HSE03 predicts that a freestanding sheet of Ni1 Pd1 Ta1 Te3 (remark: doubtful) has a density of electronic states g(E) within roughly 0.4 eV on either side of the Fermi level of 0.277 states/eV per atom.

r²SCAN gives KAgRuCl6 in P312 a maximum site-projected spin moment of 1.290 μ_B.

HSEsol+SOC gives Ge1 Hg1 Sr2 in Fm-3m a calculated band gap of 0.00 eV.

OFR2 gives Ni3GeSi2 in P21/m (remark: doubtful: it includes the strain energy of another functional's geometry) a formation energy from the elements of -0.33 eV/atom.

HSE06 gives nitrogen incorporated on the sulfur sublattice ($\mathrm{N_{S}}$) (next to 2 Mn and 1 Ni) in Mn1 Ni1 S4 in Imma (12.5% N) (remark: not the ground state) a density of electronic states g(E) within roughly 0.4 eV on either side of the Fermi level of 0.139 states/eV per atom, a spin polarization P close to the Fermi level of 87.37 % and a total spin moment m$_s$ of the cell of 5 μ_B.

PBE0 gives neutral copper in an interstitial position ($\mathrm{Cu_{i}}$) in Al1 Gd3 O6 in Cmc2$_1$ (40-atom cell) (remark: doubtful: the run may have ended in a false, metastable or unconverged electronic or spin state) a total spin moment m$_s$ of the cell of 83 μ_B.

SCAN+rVV10 predicts that the (11-20) surface of KN3 in R-3m (6.2 Å film) (remark: doubtful: it includes the strain energy of another functional's geometry) has a surface energy per unit area of 0.23 J/m^2.

LDA gives a freestanding sheet of I6 Mg2 Mn1 in P-31m (2 layers) an ionisation energy of 6.17 eV.

HISS predicts that a neutral Ni-on-Bi antisite in Ni2In2Bi in P3m1 (30-atom cell) has a density of electronic states g(E) within roughly 0.4 eV on either side of the Fermi level of 0.337 states/eV per atom.

HSE06 gives calcium incorporated on the lanthanum sublattice ($\mathrm{Ca_{La}}$) (6-fold site) in Al2 La3 in P4/mbm (1 in 18) a density of electronic states g(E) within roughly 0.4 eV on either side of the Fermi level of 0.900 states/eV per atom.

MACE-MPA-0 (machine-learned potential) predicts that gold incorporated on the zinc sublattice ($\mathrm{Au_{Zn}}$) (site 2 of 6) in Mg1 Se5 Te2 Zn6 in R3m (1 in 18) has a substitution energy of 1.20 eV.

r²SCAN predicts that Au3 Hf2 Pd1 in P4mm has a density of electronic states g(E) within roughly 0.2 eV on either side of the Fermi level of 0.251 states/eV per atom.

HSE06 gives the (10-10) surface of ScRhAs in P-62m (22.7 Å film) a calculated band gap of 0.00 eV.

vdW-DF-C09 predicts that Cl substituting for S in LuSBr in Pmmn (1 in 8) has a calculated largest eigenvalue gap in the neighborhood of the Fermi level of 2.520 eV and a calculated ε(lowest unoccupied) − ε(highest occupied) of 0.000 eV.

HSE06 predicts that SrMg5Te2Se4 in C2 has a mixing energy relative to SrMg$_5$Te$_6$ and SrMg$_5$Se$_6$ in the C2/m structure of 25.65 meV per atom.

r2SCAN+D3(BJ) gives the neutral oxygen vacancy ($\mathrm{V_{O}}$) (site 1 of 3) in Cu1 O8 P2 Sr2 in C2/m (26-atom cell) (remark: not the ground state) a total spin moment m$_s$ of the cell of 2 μ_B and a maximum site-projected spin moment of 0.642 μ_B.

HSE06 gives the Ag3 Cu1 (100) surface in P4/nmm (7.1 Å film) a work function φ of 4.08 eV.

M06-2X gives HfTiS4 in P21/m a calculated largest eigenvalue gap in the neighborhood of the Fermi level of 3.617 eV and a calculated ε(lowest unoccupied) − ε(highest occupied) of 3.617 eV.

r2SCAN+D3(BJ)-ATM gives scandium incorporated on the tantalum sublattice ($\mathrm{Sc_{Ta}}$) (site 3 of 3) in Mo1 Ta5 in C2/m (1 in 20) a density of electronic states g(E) within roughly 0.4 eV on either side of the Fermi level of 1.032 states/eV per atom.

r²SCAN gives the (100) surface of HfWS4 in P21 (16.9 Å film) a work function φ of 4.91 eV.

GGA-PBEsol gives Cr1 O6 Pb1 Re1 Sr1 in F-43m (remark: doubtful) a formation energy from the elements of -1.95 eV/atom.

HSE06 gives Ag1 Cu1 In2 Se2 Te2 in C2 a calculated largest eigenvalue gap in the neighborhood of the Fermi level of 0.790 eV and a calculated ε(lowest unoccupied) − ε(highest occupied) of 0.790 eV.

optPBE-vdW gives Ti3GeN in Cmcm a density of electronic states g(E) within roughly 0.4 eV on either side of the Fermi level of 0.570 states/eV per atom.

HSE06 gives the (101) surface of LaCu2Zn4 in I4/mmm (12.1 Å film) (remark: doubtful: it includes the strain energy of another functional's geometry) a surface energy per unit area of 1.33 J/m^2.

MS-PBEl gives a neutral Ga vacancy (site 6 of 7) in InGa7As2Sb6 in P1 (32-atom cell, from the pure elements) (remark: doubtful: it includes the strain energy of another functional's geometry) a formation energy E$_f$ of 2.34 eV.

EAM (force field) gives Ag1 Al10 Cu2 Pt3 in Amm2 a polycrystalline transverse sound velocity of 2.495 km/s and a θ$_D$ from the mean sound velocity of 335.7 K.

r²SCAN predicts that As1 Co2 La1 N1 in Cmcm (remark: doubtful) has a volume per atom of 14.6 Å3/atom.

GGA-PBEsol predicts that Ba2 O6 Se1 Sr1 in Fm-3m has a volume per atom of 14.5 Å3/atom.

r2SCAN+rVV10 predicts that a neutral native calcium interstitial ($\mathrm{Ca_{i}}$) in Br6 Ca2 Mn1 in P-31m (27-atom cell) has a calculated largest eigenvalue gap in the neighborhood of the Fermi level of 1.668 eV and a calculated ε(lowest unoccupied) − ε(highest occupied) of 0.206 eV.

r²SCAN gives the (110) surface of ScZr4Co5 in P4/mmm (8.9 Å film) an average nearest-neighbour interatomic distance of 2.641 Å, a film thickness t from the outermost nuclear positions of 6.924 Å and a minimum interatomic distance of 2.546 Å.

GAM gives a film, in (100) orientation, of Ca2 Cu2 Ga1 (about 8 Å thick) a calculated band gap of 0.00 eV.

r²SCAN gives Cl2 I1 K1 in C2/c a calculated band gap of 2.56 eV.